Simulation summary

Crystal	Symmetry	System	Functional	Remark	Result
FeZnO2	C2/m	on the lattice of FeNiO2	revPBE	-	largest local spin magnetic moment μ_spin 3.565 μ_B
orthorhombic ordered Gd6Co2Ga0.5Al0.5	#71	-	PBE+U	-	largest local spin magnetic moment μ_spin 7.040 μ_B
Bi2Ni4O9	P21	-	r²SCAN	-	largest local spin magnetic moment μ_spin 1.780 μ_B
rhombohedral SnMnCl6	#146	-	BLYP	-	largest local spin magnetic moment μ_spin 4.311 μ_B
VNbAs2Cl2	P2/m	-	GGA-PBEsol	-	largest local spin magnetic moment μ_spin 1.391 μ_B
cubic MoLiRb2F6	#225	with the lattice vectors of Cs2LiMoF6	HSE06@PBE	-	largest local spin magnetic moment μ_spin 2.454 μ_B
rhombohedral V3AsO7	#160	-	PBE+U	-	largest local spin magnetic moment μ_spin 1.940 μ_B
orthorhombic VCrSe4	#74	external pressure of 1 GPa	HSE	-	largest local spin magnetic moment μ_spin 2.921 μ_B
monoclinic FeKRbF5	#12	-	PBE+U	-	largest local spin magnetic moment μ_spin 4.400 μ_B
monoclinic ZnMn9Mg2O16	#5	-	PBE+U	-	largest local spin magnetic moment μ_spin 4.550 μ_B
TiBr3	-	sheet	HSE	-	largest local spin magnetic moment μ_spin 0.933 μ_B
NaMn7O7F	P3m1	-0.8% uniaxial strain along [0001]	GGA-PBE	not the ground state	largest local spin magnetic moment μ_spin 4.009 μ_B; strain energy 0.164 meV/atom; uniaxial stress (tension positive) -0.399 GPa
cubic Ni2CdO4	#227	FM ordering	HSE	-	largest local spin magnetic moment μ_spin 1.150 μ_B
BiMn2SbO6	R3	+2.25% biaxial strain in the (0001) plane, other dimensions held	GGA-PBEsol	-	largest local spin magnetic moment μ_spin 3.666 μ_B; direction-averaged in-plane stress σip (positive for tension) 6.412 GPa
VTiNbO6	Cm	-1.5% biaxial strain in the (001) plane	r²SCAN	-	largest local spin magnetic moment μ_spin 1.713 μ_B
monoclinic NiHgAs2O7	#15	-	r²SCAN	-	largest local spin magnetic moment μ_spin 1.710 μ_B